SevenNet-0 (machine-learned potential) predicts that C₂MnW in P6₃/mmc has a ΔEf of 0.09 eV atom⁻¹.
PBEsol predicts that BaSrLa2N2O2 in R3m (R3m order with 10% unlike pairs) has a ΔEf of -2.00 eV atom⁻¹.
PET-MAD-S 1.6 (machine-learned potential) gives ZrNbIr10 in C2/m a ΔEf of -0.42 eV atom⁻¹.
SCAN gives LaYIn2O6 in P4/mmm (remark: doubtful: it includes the strain energy of another functional's geometry) a ΔEf of -2.40 eV atom⁻¹.